rev-vdW-DF2 gives the TS geometry for migration of atomic sulfur into Ir(111) (1.7 S atoms/nm², between its most stable site on the surface and that up to 2.15 Å deep) a frequency ν of the softer of the two S vibrations perpendicular to the diffusion path, host held fixed of 248 cm^-1 and a larger of the two sulfur normal-mode frequencies transverse to the reaction path with the host immobilized of 412 cm^-1.